Simulation summary

Calculations on OH adsorbed on CH3-terminated Si(111), with one CH3 on each top Si atom (undissociated, 0.87 molecules/nm²) with r2SCAN+rVV10 (remark: a bond of the surface opens) yield a vacuum-level change caused by the adsorbate of -0.13 eV and a size of the Hirshfeld-partitioned spin moment on the adsorbed species of 0.08 μB.
With r2SCAN+rVV10, we obtain for Si2H6/Ge(100)-(2×1)-H (one H bonded to each dimer atom) (undissociated, 0.78 molecules/nm²) a vacuum-level change caused by the adsorbate of 0.03 eV.
Calculations on O2 on H-terminated Si0.5Ge0.5(100)-(2×1), with one H per dimer atom (undissociated, 0.82 molecules/nm²) with r2SCAN+rVV10 (remark: one random arrangement of the alloy; at best metastable, as a reacted form is lower in r2SCAN+rVV10; a bond of the surface opens) yield a vacuum-level change caused by the adsorbate of 0.25 eV and a size of the Hirshfeld-partitioned spin moment on the adsorbed species of 0.01 μB.